CdHgMg$_2$SeTe$_3$ (Pm) by DFT-PBEsol -> m$_h$* (harmonic average over directions) 0.301 mₑ